| compound | space group | case | method | remark | result |
|---|---|---|---|---|---|
| RuAl2 | Fddd | +1% biaxial strain in the (100) plane | DFT-LDA | - | strain energy per atom 3.307 meV atom⁻¹; mean in-plane stress σ_∥ (positive = tensile) 3.955 GPa |
| SrAgZn2Ga | Imm2 | - | PET-OMAD-S (machine-learned potential) | - | average volume per atom 20.4 A^3/atom |
| SrAu2Ga | R-3m | - | mBEEF | - | E_form -0.72 eV per atom |
| VSiSb | P4/nmm | at the lattice parameters of NbSiSb | DFT (r2SCAN) | doubtful | phonon-limited basal-plane resistivity at room temperature 33.09 μΩ cm; phonon contribution to the c-axis resistivity at room temperature 60.70 μΩ cm; λ_e-ph 0.087; electron MFP at room temperature 15.39 nm |
| V2ZnPd5 | I4/mmm | - | DFT (r2SCAN) | - | N(E) within ~0.2 eV of E_F 0.657 states/eV per atom; spin polarization near the Fermi level 82.32 %; maximum atom-resolved spin moment 2.172 μ_B |
| PbCd3Se2Te2 | Amm2 | - | RS-DDH | - | computed direct band gap 2.010 eV |
| DyAu3Ga2 | P6/mmm | - | DFT (r2SCAN) | doubtful | E_form -0.46 eV per atom |
| Ti3Ir2PdAl3 | P-62m | - | hybrid DFT (HSE06) | - | elastic stiffness coefficient c33 279.8 GPa; elastic stiffness coefficient c44 107.8 GPa; Hill-averaged Poisson ratio 0.280; speed of sound (longitudinal, polycrystalline) 6.016 km s⁻¹; transverse wave speed c_T in a polycrystalline solid 3.327 km s⁻¹; Debye temperature (elastic) 446.1 K |